monoclinic AsGa$_{3}$SeTe$_{2}$ (Cm, #8), Bi$_{\mathrm{Te}}$ center
functional: r²SCAN+rVV10, against HSE06's band edges
E$_{C}$ − E$_{D}$: 1.15 eV
defect acceptor level above the valence band edge: 0.33 eV
deepest defect energy level (above the VBM or below the CBM, whichever is closer): 0.33 eV

KIn4Cl5 (Immm)
functional: HSE06 hybrid DFT
mean atomic volume: 33.4 Å3/atom

ZrTaC2 (R-3m), (10-14) surface
functional: the study of adsorption in BEEF-vdW (on RPBE's structures)
BEEF-vdW uncertainty in the adsorption energy of CO: 0.14 eV

tetragonal GeMgNa$_{2}$Te$_{4}$ (I$\bar{4}$2m, #121)
functional: r2SCAN meta-GGA
magnetization M: 0.00 μB/atom

Cs3SrCu4(SO4)8 (P1)
functional: r²SCAN+U
shear modulus μ: 18 GPa
Young's modulus (Y): 47 GPa

AlZr3N2 (P63/mmc)
functional: r²SCAN+rVV10
calculated bandgap: 0.00 eV

(211) cubic TcV surface (Pm$\bar{3}$m, #221)
functional: r2SCAN meta-GGA
vacuum work function: 4.05 eV

rhombohedral MgMn$_{2}$O$_{6}$Sn (R3, #146)
functional: r²SCAN+U+rVV10
magnetization M: 0.80 μB/atom